r2SCAN+rVV10 predicts that the (110) surface of HgTe (F-43m) (ending in HgTe over HgTe) has a scalar surface stress ½ Tr f (positive if tensile) of 0.4 N/m.
r2SCAN+rVV10 predicts that the (010) surface of CdC10N2H8I2 (Cmmm) (ending in H2I over 2 H, from the bulk band edges) has an E<sub>vac</sub> − E<sub>VBM</sub> of 5.4 eV.
HSE06 predicts that Ga vacancy in InGaZnO4 (P2/m) (an ordered alloy) (remark: v_Ga can rearrange into a lower defect) has a total magnetic moment in charge state -3 of 0 μB.
r2SCAN gives an isolated Sn impurity in W<sub>3</sub>Ti (No. 225) (remark: it replaces W; with a chemical potential of -0.11 eV for the replaced atom) a solution energy relative to the elemental solute of 0.17 eV.
r2SCAN+rVV10 with HSE06 band edges gives an Al dopant on a Ge site in Ba<sub>2</sub>GeS<sub>4</sub> (No. 62) (remark: The perfect crystal gains by a distortion that a defect or a carrier set off in another calculation, so it is probably unstable at 0 K, and these numbers are for the undistorted form) a trap level E<sub>t</sub> − E<sub>v</sub> (0/1-) of 0.93 eV and a trap depth E<sub>c</sub> − E<sub>t</sub> (0/1-) of 2.44 eV.
r2SCAN with HSE06 band edges gives C on Ge's site in Ca2Ge (Pnma) (in the growth that favours it most) a ΔE<sub>f</sub>(q = +2) with the Fermi energy at the VBM of 2.34 eV, a ΔE<sub>f</sub>(q = +1) with the Fermi energy at the VBM of 2.32 eV and a ΔE<sub>f</sub>(q = 0) with the Fermi energy at the VBM of 1.70 eV.
r2SCAN predicts that migration of the C interstitial in β-trisilicon tetranitride (2- charge state) (remark: this method missed its lab check) has a migration barrier along [0 0 1] of 1.68 eV.
r2SCAN gives the (001) MgBaH<sub>4</sub> surface (No. 63) (terminated by a half layer of H, with BaMgH beneath, from the bulk band edges) an E<sub>vac</sub> − E<sub>VBM</sub> of 4.6 eV.
r2SCAN+rVV10 predicts that the (010) surface of BaSnS2 (P21/c) (ending in BaS over Sn) has a γ<sub>surf</sub> of 0.4 J/m2.
r2SCAN predicts that the (100) Cu3Au-type Mn<sub>3</sub>Ge surface (Mn-terminated, with Ge beneath) has a workfunction of 4.0 eV.
r2SCAN+U predicts that CuMn3(PO4)4 (Pm) has a calculated total gap width in the non-metallic spin channel of 3.74 eV.
r2SCAN+rVV10 with HSE06 band edges gives a F dopant on a Se site in Cd<sub>4</sub>TeSe<sub>3</sub> (No. 160) (at (0, 0, 0.06) on Wyckoff site 3a, growth optimized to form this defect) (remark: further charges may be stable) a formation energy ΔE<sub>f</sub> with the Fermi level at the center of the bandgap of 1.08 eV.
r2SCAN predicts that a random mixed crystal of Mn<sub>0.75</sub>Sc<sub>0.25</sub>IrSi (No. 62) has a ΔH<sub>mix</sub> of 18.9 meV/atom, an Ω (regular solution model) of 0.302 eV per shared site, a density ρ of 10.28 g/cm³ and a (V − V<sub>Vegard</sub>)/V<sub>Vegard</sub> of 0.4 %.
r2SCAN predicts that the (010) PtCa<sub>3</sub>Si<sub>3</sub> surface (No. 12) (PtCa3Si3-terminated, with PtCa3Si3 beneath) has a workfunction of 3.5 eV.
r2SCAN with HSE06 band edges predicts that an O dopant on a N site in orthorhombic calcium silicon nitride (8c site (0.2, 0.57, 0.41), most favorable growth conditions for this defect) (remark: further charges may be stable) has a ΔE<sub>f</sub>(q = +1) with the Fermi energy at the VBM of -1.80 eV and a ΔE<sub>f</sub>(q = -1) with the Fermi energy at the VBM of 5.98 eV.
HSE06 predicts that the complex formed by a Ti dopant on a Hf site and a Si dopant on a Hf site in polar orthorhombic hafnium dioxide (No. 29) (remark: Si_Hf–Ti_Hf(-4) may not be converged) has a binding energy of the complex for n-type limit, E<sub>F</sub> = E<sub>c</sub> (isolated defects minus complex) of -0.34 eV.